First-principles data

When the NH2⁺ + MoCl4 + 2e⁻ fragmentation channel of gas-phase MoCl4(NH2) under electron impact is calculated with PBE0-D3(BJ)//ωB97X-D3(BJ) (remark: not checked against measurements), the thermodynamic threshold (T = 0 K) is 13.20 eV. When thermal ALD of Mo on Mo(110) from Mo(C6H6)(CO)3, then H2O2 (doses: 10 Pa for 2 s then 100 Pa for 10 s, with 5 s purges) is calculated with a mean-field microkinetic model on r²SCAN+rVV10//rev-vdW-DF2 (worse than guessing on published processes) (remark: this model missed its lab check; the model has no sink for the precursor's carbon, so any that stays limits growth; saturation is unsure, as dense layers rebuild the surface; self-limited growth, with solid MoO2 favoured; the precursor alone deposits more if its residues can form a compound), the net number of Mo atoms deposited per unit area per cycle at 400 °C is 3.5 atoms/nm². When the reaction O-H* + HfI4 → O-HfI3* + HI at a full inhibitor layer of butanethiol (bound by BuSH + OH* → C4H9S* + H2O; 3.3 per nm²) on a-HfO2 with an OH site density of 6.7 sites/nm² (1.19 nm² supercell, gas pressure 10 Pa) is calculated with transition-state theory on ωB97M-V//r²SCAN+rVV10 (remark: not checked against measurements; one patch of a glass that a learned potential made; with estimated vibrations), the base-10 logarithm of the per-site net rate in s⁻¹ at 150 °C, assuming no competing reactions is -5.0, the base-10 logarithm of the per-site net rate in s⁻¹ at 250 °C, assuming no competing reactions is -1.8 and the base-10 logarithm of the per-site net rate in s⁻¹ at 350 °C, assuming no competing reactions is -1.5. We ran DD-RSH-CAM on Sb on W's site in 2H-WS2 (P63/mmc) (remark: a charge may not be stable; this method missed its lab check) and found that its (2-/-) level relative to the valence band maximum is 1.55 eV and its (2-/-) level's depth below the conduction band minimum is 0.07 eV. We ran GGA-PBEsol on adsorbed F* on the (111) facet of copper (Fm-3m, no. 225) (stepped (557) surface, unreconstructed, close-packed {100}-faceted steps, 12.4 Å terraces, F adsorbed every 7.6 Å along the step, coordinated to 2 step-edge Cu) and found that its height relative to the unrelaxed step edge is 1.19 Å, its lateral offset from the unrelaxed step edge toward the lower terrace is 0.61 Å and its minimum F-Cu distance is 1.93 Å. When Cl atom loss from gaseous NiCl2(C2H4) to form NiCl(C2H4) is calculated with ωB97M-V//ωB97X-D3(BJ) (remark: not checked against measurements), the bond dissociation energy at 0 K is 2.68 eV. We ran TASK on D03 Cu3Al (remark: not checked against measurements; the lattice has imaginary phonons at 295 K in one or more functionals) and found that its ρ₀λ figure of merit in the constant-mean-free-path approximation is 7.22 ×10⁻¹⁶ Ω m². When Cl⁻ formation from gaseous LaCl3 by electron-induced ion-pair dissociation, leaving LaCl2⁺ is calculated with r²SCAN-D4//ωB97X-D3(BJ) (remark: not checked against measurements), the thermodynamic threshold (T = 0 K) is 7.62 eV. When an O atom (of a hydroxyl; neighbours In at 2.19 Å (which has 6 O), In at 2.20 Å (6 O); H at 0.965 Å; 0.97 Å from the defect) at interstitial H (charge +1; as a hydroxyl; nearest metals In at 2.7 Å, In at 2.7 Å, Ga at 2.9 Å, In at 3.6 Å and Ga at 4.0 Å) in a-InGaZnO4 (low density, 5.53 g/cc) is calculated with LAK ΔSCF on r²SCAN geometries (remark: a learned potential made the glass; without the cell's charged background, about 0.2 eV higher per unit of positive charge), the O 1s core-level binding energy shift relative to the O average in the defect-free film is 1.20 eV. We ran HSE on an O vacancy with added 2 H near the interface of orthorhombic Hf0.5Zr0.5O2(100) on amorphous SiO2 (0.3 Å into the orthorhombic Hf0.5Zr0.5O2 from interface 1) (remark: one site in one model; not checked against measurements) and found that its energy required to remove 2 H as free atoms, with the charge staying at +2 is 4.92 eV, its energy required to remove 2 H as free atoms, with the charge staying at 0 is 4.86 eV, its energy required to remove 2 H as free atoms, with the charge staying at -1 is 4.74 eV, its energy required to remove 2 H as free atoms, with the charge staying at -2 is 5.00 eV and its binding energy (positive if bound) relative to 2 free H atoms (Fermi level at the CBM of orthorhombic Hf0.5Zr0.5O2) is 5.00 eV. When the reaction Co(Me-amd)2(g) + SiHCl3(g) → CoSi(s) + 2 CH3NCNCH3(g) + C2H4(g) + 3 HCl(g) (Me-amd: N,N'-dimethylacetamidinate) is calculated with r²SCAN+rVV10//rev-vdW-DF2 (remark: this method missed its lab check, putting depositions too far uphill), the electronic energy of reaction is 4.11 eV, the ΔG_rxn (200 °C, each gas at 1 bar) is 1.02 eV, the ΔG_rxn (300 °C, each gas at 1 bar) is 0.45 eV and the ΔG_rxn (400 °C, each gas at 1 bar) is -0.12 eV. When a C–F defect pair (C(Si)–F(O)) in quartz (silica) (P3_221, no. 154) (global-minimum configuration found for each charge state) is calculated with r²SCAN (remark: the supercell may bias an open shell's anisotropy; not checked against measurements), the lowest eigenvalue of the elastic dipole tensor in charge state 0 (positive for lattice expansion) is -4.9 eV, the middle principal value of the elastic dipole tensor Pij at q = 0 (positive = expands the crystal) is -3.6 eV and the largest principal value of the elastic dipole tensor in charge state 0 (positive for lattice expansion) is 6.4 eV. When gaseous ZrCl4(OH2) (name: aquatetrachlorozirconium) is calculated with B2GP-PLYP-D3(BJ)//ωB97X-D3(BJ) (remark: not checked against measurements), the IE_v is 11.23 eV, the adiabatic ionisation energy is 10.15 eV, the EA_vert is 0.77 eV, the AEA is 1.34 eV and the anion vertical detachment energy is 1.95 eV. When Si at an interstitial site in ordered In0.125Al0.875N (Cm, no. 8) (atomically ordered alloy) is calculated with r²SCAN with HSE06 band edges (remark: a lower state may be missing; not converged with the cell's size; an unsure finite-size correction; the host's gap may be too narrow), the (0/2+) level relative to the valence band maximum is 3.39 eV and the (0/2+) level's depth below the conduction band minimum is 1.14 eV. When a Si dangling bond (backed by two Si and one O) near the interface of SiO2 on Si(001) (model 3) (0.7 Å into the Si from interface 2, total charge +1, reaction: Si-H → bare Si + H in a nearby bond) is calculated with r²SCAN (remark: one path at one site in one model; only H's modes are counted; the same calculation in HSE06 missed its lab check), the ZPE(TS) − ZPE(initial state), H isotope is -0.075 eV, the zero-point vibrational energy (ZPVE) correction to the forward barrier height, deuterium case is -0.053 eV, the ΔZPE‡_rev (H) is -0.045 eV, the ZPVE correction to the reverse reaction barrier with D is -0.032 eV, the ZPE correction to the reaction energy (H) is -0.030 eV and the zero-point vibrational energy (ZPVE) correction to the energy of reaction, deuterium case is -0.021 eV. When the reaction Rh(OH)2(g) → Rh(OH)(g) + OH(g) is calculated with B2GP-PLYP-D3(BJ)//ωB97X-D3(BJ) (remark: not checked against measurements), the bond dissociation energy at 0 K is 3.30 eV.